Cs3K2NpO6 in C2/m / r²SCAN / splitting of the top two valence bands: 0.00 eV
RbCaZrF7 in Cmcm / r²SCAN / splitting of the top two valence bands: 0.00 eV
α-Na2S2 / r²SCAN / splitting of the top two valence bands: 0.00 eV
Li4Dy3TmS8 in R-3m / r²SCAN / splitting of the top two valence bands: 0.05 eV
Fr2K4Zn2O5 in C2/m / r²SCAN / splitting of the top two valence bands: 0.13 eV
Tl2CaTa2O7 in C2/m / r2SCAN+rVV10 / splitting of the top two valence bands: 0.14 eV
Cs2Pb(SeO3)2 in R-3m / r²SCAN / splitting of the top two valence bands: 0.54 eV
Sr3Ga3Ge2SbO14 in P321 / r²SCAN / splitting of the top two valence bands: 0.00 eV
CdReO4F in C2/m / r²SCAN / splitting of the top two valence bands: 0.01 eV
Na2MgTe2 in Ibam / r2SCAN+rVV10 / splitting of the top two valence bands: 0.08 eV
Ag2In2TeS3 in C2 / r2SCAN+rVV10 / splitting of the top two valence bands: 0.07 eV
FrTe2O6 in R-3m / r²SCAN / splitting of the top two valence bands: 1.68 eV
NaLiScCl5 in C2/c / r2SCAN+rVV10 / splitting of the top two valence bands: 0.00 eV
LiLuW2O8 in P2/c / r²SCAN / splitting of the top two valence bands: 0.00 eV
Na4AgBr5 in Immm / r2SCAN+rVV10 / splitting of the top two valence bands: 0.24 eV
Tl3HoSc2Te6 in C2/m / r2SCAN+rVV10 / splitting of the top two valence bands: 0.92 eV
Cs2BaThS4 in P2/m / r2SCAN+rVV10 / splitting of the top two valence bands: 0.07 eV
Rb2Pd3Se4 in Fmmm / r2SCAN+rVV10 / splitting of the top two valence bands: 0.26 eV
CaYBiSe4 in P2/m / r2SCAN+rVV10 / splitting of the top two valence bands: 0.55 eV
CaSc2O4 in Pnma / r²SCAN / splitting of the top two valence bands: 0.00 eV
Li3BrCl2 in Fdd2 / r²SCAN / splitting of the top two valence bands: 0.00 eV
BaMg2Bi2 in I4/mmm / r2SCAN+rVV10 / splitting of the top two valence bands: 0.53 eV
Na2CeS3 in C2/m / r²SCAN / splitting of the top two valence bands: 0.00 eV
Rb3TlTe4 in Immm / r2SCAN+rVV10 / splitting of the top two valence bands: 0.01 eV